1. CuAlCl4 [P-42c, tetragonal], Hg dopant on an Al site, 1 in 4: r²SCAN net spin magnetization integrated over the cell 1 μB, largest atomic spin magnetic moment 0.193 μB
2. Al2CO [P-6m2, hexagonal]: PBE calculated band gap 1.8 eV
3. (010)-oriented HfZrTiN3 surface [Imm2, orthorhombic], 8.9 Å film: PET-OMat-S (machine-learned potential) E_surf 1.1 J m-2
4. ScTaPd6 [P4/mmm, tetragonal], Cd dopant on a Sc site, 1 in 4: PET-OMAD-S (machine-learned potential) substitutional energy 1.6 eV
5. (110)-oriented half-Heusler ZrCoSb surface, 8.6 Å film: r²SCAN E_surf 1.9 J m-2
6. (110)-oriented MoN surface [I4/mmm, tetragonal], 8.0 Å film: PET-OMat-S (machine-learned potential) E_surf 1.7 J m-2
7. SiGe [C2/c, monoclinic]: PBEsol lattice parameter a 7.859 Å, lattice parameter b 7.858 Å, unit-cell edge length c 6.800 Å
8. (110)-oriented SnSiGe2 surface [I-42d, tetragonal], 4.2 Å film, hydrogen-capped: HSE06@PBE electron affinity 2.9 eV